Calculated properties

1. (010) Ir2Al8Ge surface in C2/m, monoclinic, film thickness 7.1 Å: PBEsol electron work function 4.36 eV
2. Ba3Cu4P4 in P-3m1, trigonal, neutral P self-interstitial, 33-site supercell: SOGGA DOS within ~0.4 eV of EF 0.324 states/eV per atom
3. (100) Ba2CdP2 surface in Cmc21, orthorhombic, film thickness 8.9 Å: HSE06 computed band gap 1.17 eV
4. (100) RuIn3 surface in Pnma, orthorhombic, film thickness 3.6 Å: r2SCAN (remark: doubtful) DOS within ~0.2 eV of EF 0.420 states/eV per atom
5. PbCd3SSe3 in Pmm2, orthorhombic, Cu at the Pb position, 1-in-4 replacement: HSE06 computed largest Eg near the Fermi energy 1.267 eV, computed energy gap between occupied and unoccupied states 0.000 eV
6. (100) SrRhNiSb2 surface in P4/nmm, tetragonal, film thickness 6.7 Å: PBEsol electron work function 3.86 eV
7. CdHgSSe in P3m1: LAK (remark: doubtful: it includes the strain energy of another functional's geometry) ΔEf -0.46 eV atom⁻¹
8. HfTaSe2Te2 in P-1, neutral Te vacancy (next to 1 Hf and 2 Ta), 24-atom cell, from the pure elements: vdW-DF-cx (remark: doubtful: it includes the strain energy of another functional's geometry) energy of formation 2.58 eV
9. Cr4AgZnTe8 in F-43m, cubic: r2SCAN lattice constant a 11.45 Å, density 6.204 g/cm³, nearest-neighbor distance averaged over all atoms 2.699 Å, mean interatomic distance between tellurium and its 4 nearest neighbouring atoms 2.732 Å
10. (11-20) Pb2CdSnTe4 surface in R3m, rhombohedral, film thickness 4.5 Å: HISS valence band maximum below the vacuum level 5.49 eV
11. LaYTa2O8 in C2, Zr substituting for Ta (site 1 of 2), 1 in 4: PBEsol substitution energy E_sub 1.22 eV
12. Mg3Y3Ir2Al in P31m, trigonal, Pd at the Ir position, 1-in-6 replacement: HSE06 DOS within ~0.4 eV of EF 0.517 states/eV per atom
13. (001) Rb surface in I4/mmm, tetragonal, film thickness 10.7 Å: WC (remark: doubtful) DOS within ~0.2 eV of EF 0.988 states/eV per atom
14. RbGeBr2I in P21/m, neutral Rb vacancy, 30-atom cell: r2SCAN total spin magnetic moment of the cell 1 μB, largest single-site spin moment (m_max) 0.152 μB
15. Ru2Co2NiAl5 in R-3m, rhombohedral: r2SCAN lowest q = 0 optical phonon frequency ν_opt (minus sign if imaginary) 132.0 cm^-1
16. (010) Ga3NAsSb surface in Cm, monoclinic, film thickness 3.8 Å: MGGAC valence band maximum below the vacuum level 5.85 eV
17. NbCr in Pm-3m, neutral Cr vacancy, 32-atom cell: r2SCAN DOS within ~0.4 eV of EF 1.048 states/eV per atom
18. Mg2Ir5AlB2 in P4/mbm, tetragonal, neutral Mg on the Al site, 40-site supercell: PBEsol DOS within ~0.4 eV of EF 0.340 states/eV per atom
19. (010) Au8Ag3Al2 surface in Cmmm, orthorhombic, film thickness 7.5 Å: HSE06 computed band gap 0.00 eV
20. HfPt2S3Se3 in P3m1, trigonal, Br at the S position (site 1 of 3), 1-in-12 replacement: LDA computed energy gap between occupied and unoccupied states 0.000 eV
21. Bi3SbSeTe5 in R3m, As substituting for Se, 1 in 4: rVV10 substitution energy E_sub 1.07 eV
22. Pd9AgSn2 in P4/mmm, tetragonal, neutral C interstitial, 24-site supercell: r2SCAN DOS within ~0.4 eV of EF 0.483 states/eV per atom
23. (010) BaPtZn3 surface in Cmc21, orthorhombic, film thickness 12.0 Å: HISS DOS within ~0.2 eV of EF 0.398 states/eV per atom
24. In8N3P2As3 in Pm, monoclinic, neutral N monovacancy (site 2 of 3), 32-atom supercell, referenced to the pure elements: r2SCAN energy of formation 0.39 eV